Calculated properties

| Crystal | Space group | System | Method | Remark | Result |
|---|---|---|---|---|---|
| C2H4 on aminated m-HfO2(001) (3.8 bridging NH2 and 3.8 bridging OH per nm²) | - | molecular adsorption, coverage 0.95 nm⁻² | r²SCAN+rVV10 | the surface is metastable, as it has a lower form | surface deformation energy 0.01 eV; adsorbate deformation energy 0.00 eV; interaction energy of the deformed adsorbate and surface -0.38 eV; ΔE_c,nl on adsorption (nonlocal dispersion term) -0.20 eV; change in zero-point energy upon adsorption 0.04 eV; maximum harmonic frequency of the adsorbate 3219 cm^-1 |
| amorphous In-Zn oxide (In:Zn = 2:1) | - | O atom (neighbours In at 2.08 Å (which has 5 O), In at 2.15 Å (6 O), In at 2.19 Å (6 O), In at 2.23 Å (6 O)), defect-free, quenched sample 4, 1 eV broadening, energy scale calibrated to ZnO's measured peak | LAK with a full core hole on r²SCAN geometries | such values missed their lab check; a learned potential made the glass | onset energy of the oxygen K-edge NEXAFS spectrum at the 0.25 Mb level 531.88 eV; center of gravity of the O K-edge absorption from 528 to 548 eV 538.46 eV; E_peak (O K-edge XAS, peak 1 of 2) 533.8 eV; E_peak (O K-edge XAS, 2nd of 2 peaks) 538.1 eV |
| MgF2(110) facet | - | reaction Mg* + 2 F* + NMe3(g) → Mg vacancy + MgF2(NMe3)(g) at a top Mg atom (originally bonded to 5 F), cell area 1.58 nm² | RPBE//r²SCAN+rVV10 | not checked against measurements | ΔE_overall per atom removed 3.38 eV |
| tetragonal ditantalum silicide (Ta2Si) | No. 140 | free-standing [100] NW (diameter 0.63 nm), periodic Ta8Si4 cell of 12 atoms, current parallel to the wire, at 300 K | DFT-r2SCAN | not checked against measurements; magnetic here, unlike the bulk, perhaps spuriously | ballistic quantum conductance at ΔE_F = -0.2 eV 1.44 G₀; ballistic quantum conductance at ΔE_F = -0.1 eV 1.81 G₀; ballistic quantum conductance at ΔE_F = +0.1 eV 1.57 G₀; ballistic quantum conductance at ΔE_F = +0.2 eV 1.31 G₀ |